Calculated properties

* BaZn2N2 [I4/mcm]: DFT-HSE06 net magnetization 0.00 μB per atom
* monoclinic Y$_{5}$C$_{2}$I$_{8}$ [C2/m]: r2SCAN+rVV10 net magnetization 0.00 μB per atom
* orthorhombic LaO(OH) [Pmn2$_{1}$]: DFT-r2SCAN net magnetization 0.00 μB per atom
* Ti2NbSi [I-4]: DFT-PBEsol net magnetization 0.00 μB per atom
* tetragonal NaBCl$_{4}$ [I$\bar{4}$2m]: r2SCAN+rVV10 net magnetization 0.00 μB per atom
* InGe7 [P-43m]: DFT-r2SCAN net magnetization 0.00 μB per atom
* cubic CoCuAl$_{2}$ [Fm$\bar{3}$m]: DFT-r2SCAN net magnetization 0.00 μB per atom
* tetragonal NiAuZn [P4mm]: DFT-r2SCAN net magnetization 0.00 μB per atom
* orthorhombic LuScS$_{2}$ [Pmmn]: DFT-r2SCAN net magnetization 0.00 μB per atom
* orthorhombic BeO [Pnnm]: DFT-r2SCAN net magnetization 0.00 μB per atom
* rhombohedral Na$_{4}$AuPbSb [R3m]: DFT-PBE net magnetization 0.00 μB per atom
* CaThB2N2 [Amm2]: DFT-r2SCAN net magnetization 0.00 μB per atom
* YAgPb2 [P4/mmm]: DFT-r2SCAN net magnetization 0.00 μB per atom
* tetragonal Ba$_{2}$SeO$_{5}$ [I4mm]: DFT-r2SCAN net magnetization 0.00 μB per atom
* rhombohedral Pb$_{3}$(AsO$_{4}$)$_{2}$ [R$\bar{3}$m]: r2SCAN+rVV10 net magnetization 0.00 μB per atom
* ZrCuSiAs-type LaMnAsO [P4/nmm]: DFT-r2SCAN net magnetization 0.00 μB per atom
* rhombohedral NaSnCl$_{3}$ [R3c]: DFT-PBEsol net magnetization 0.00 μB per atom
* tetragonal ZnAl$_{2}$GeN$_{4}$ [I$\bar{4}$]: r2SCAN+rVV10 net magnetization 0.00 μB per atom
* rhombohedral YBrF$_{2}$ [R$\bar{3}$m]: r2SCAN+rVV10 net magnetization 0.00 μB per atom
* hexagonal K$_{3}$Sb [P6$_{3}$/mmc]: r2SCAN+rVV10 net magnetization 0.00 μB per atom
* tetragonal CaRe$_{2}$O$_{8}$ [P4/nnc]: DFT-r2SCAN net magnetization 0.00 μB per atom
* monoclinic Bi$_{2}$CdSe$_{3}$Br$_{2}$ [C2/m]: DFT-r2SCAN net magnetization 0.00 μB per atom
* Cu2HgSnS4 [I-42m]: DFT-HSE06 net magnetization 0.00 μB per atom
* monoclinic K$_{2}$BaSnS$_{4}$ [Cm]: r2SCAN+rVV10 net magnetization 0.00 μB per atom